{"compound": "Zn interstitial in a-Ru50Ti50", "system": "relaxed from the largest voids, mean over sites", "method": "r2SCAN", "remark": "this method missed its lab check; a learned potential made the glass; some hops don't start from their lowest state; single hops understate the barrier to diffusion", "barrier of the easiest single hop [eV]": 1.00}
{"compound": "Ni interstitial in a-Ni55W45", "system": "relaxed from the largest voids, mean over sites", "method": "PBEsol on r2SCAN geometries", "remark": "the same calculation in r2SCAN missed its lab check; a learned potential made the glass; a lower path may be missing; single hops understate the barrier to diffusion", "barrier of the easiest single hop [eV]": 1.68}
{"compound": "an extra Cu atom in amorphous W4N", "system": "relaxed from the largest voids, mean over sites", "method": "RPBE on r2SCAN geometries", "remark": "the same calculation in r2SCAN missed its lab check; a learned potential made the glass; single hops understate the barrier to diffusion", "barrier of the easiest single hop [eV]": 1.43}
{"compound": "Au interstitial in a-WN", "system": "relaxed from the largest voids, mean over sites", "method": "r2SCAN", "remark": "this method missed its lab check; a learned potential made the glass; some hops end in hardly any well; single hops understate the barrier to diffusion", "barrier of the easiest single hop [eV]": 1.70}
{"compound": "Ti interstitial in a-Ni55W45", "system": "relaxed from the largest voids, mean over sites", "method": "RPBE on r2SCAN geometries", "remark": "the same calculation in r2SCAN missed its lab check; a learned potential made the glass; single hops understate the barrier to diffusion", "barrier of the easiest single hop [eV]": 2.48}
{"compound": "Pt interstitial in a-Ta50N32O18", "system": "relaxed from the largest voids, mean over sites", "method": "PBEsol on r2SCAN geometries", "remark": "the same calculation in r2SCAN missed its lab check; a learned potential made the glass; other atoms move most in some hops; the glass settled further at some sites; single hops understate the barrier to diffusion", "barrier of the easiest single hop [eV]": 1.85, "solution energy at the easiest hop's saddle (against bulk Pt) [eV]": 2.02}
{"compound": "Ga interstitial in a-TaB2", "system": "relaxed from the largest voids, mean over sites", "method": "PBEsol on r2SCAN geometries", "remark": "the same calculation in r2SCAN missed its lab check; a learned potential made the glass; other atoms move most in some hops; single hops understate the barrier to diffusion", "barrier of the easiest single hop [eV]": 2.53}
{"compound": "an extra Ti atom in amorphous Ru72B28", "system": "relaxed from the largest voids, mean over sites", "method": "RPBE on r2SCAN geometries", "remark": "the same calculation in r2SCAN missed its lab check; a learned potential made the glass; other atoms move most in some hops; single hops understate the barrier to diffusion", "barrier of the easiest single hop [eV]": 1.62}
{"compound": "Ta interstitial in a-Ru70Ta30", "system": "relaxed from the largest voids, mean over sites", "method": "RPBE on r2SCAN geometries", "remark": "the same calculation in r2SCAN missed its lab check; a learned potential made the glass; other atoms move most in some hops; single hops understate the barrier to diffusion", "barrier of the easiest single hop [eV]": 1.76}
{"compound": "Hf interstitial in a-Hf41Si11N48", "system": "relaxed from the largest voids, mean over sites", "method": "PBEsol on r2SCAN geometries", "remark": "the same calculation in r2SCAN missed its lab check; a learned potential made the glass; some hops don't start from their lowest state; single hops understate the barrier to diffusion", "barrier of the easiest single hop [eV]": 1.17, "solution energy at the easiest hop's saddle (against bulk Hf) [eV]": 0.83}
{"compound": "Li interstitial in a-ZrB2", "system": "relaxed from the largest voids, mean over sites", "method": "PBEsol on r2SCAN geometries", "remark": "the same calculation in r2SCAN missed its lab check; a learned potential made the glass; single hops understate the barrier to diffusion", "barrier of the easiest single hop [eV]": 1.88, "solution energy at the easiest hop's saddle (against bulk Li) [eV]": 2.07}
{"compound": "Pd interstitial in a-TiB2", "system": "relaxed from the largest voids, mean over sites", "method": "r2SCAN", "remark": "this method missed its lab check; a learned potential made the glass; the glass settled further at some sites; single hops understate the barrier to diffusion", "barrier of the easiest single hop [eV]": 1.62}
{"compound": "an extra Mg atom in amorphous Ru80P20", "system": "relaxed from the largest voids, mean over sites", "method": "r2SCAN", "remark": "this method missed its lab check; a learned potential made the glass; other atoms move most in some hops; some hops end in hardly any well; single hops understate the barrier to diffusion", "barrier of the easiest single hop [eV]": 1.34}
{"compound": "Ta interstitial in a-W50Si20N30", "system": "relaxed from the largest voids, mean over sites", "method": "PBEsol on r2SCAN geometries", "remark": "the same calculation in r2SCAN missed its lab check; a learned potential made the glass; other atoms move most in some hops; a lower path may be missing; some hops don't start from their lowest state; single hops understate the barrier to diffusion", "barrier of the easiest single hop [eV]": 2.57}
{"compound": "Hf interstitial in a-MoN", "system": "relaxed from the largest voids, mean over sites", "method": "PBEsol on r2SCAN geometries", "remark": "the same calculation in r2SCAN missed its lab check; a learned potential made the glass; single hops understate the barrier to diffusion", "barrier of the easiest single hop [eV]": 1.62, "solution energy at the easiest hop's saddle (against bulk Hf) [eV]": -0.70}
{"compound": "an extra In atom in amorphous Ru80P20", "system": "relaxed from the largest voids, mean over sites", "method": "r2SCAN", "remark": "this method missed its lab check; a learned potential made the glass; other atoms move most in some hops; single hops understate the barrier to diffusion", "barrier of the easiest single hop [eV]": 1.48}
{"compound": "an extra Bi atom in amorphous Ru80P20", "system": "relaxed from the largest voids, mean over sites", "method": "PBEsol on r2SCAN geometries", "remark": "the same calculation in r2SCAN missed its lab check; a learned potential made the glass; other atoms move most in some hops; single hops understate the barrier to diffusion", "barrier of the easiest single hop [eV]": 2.27}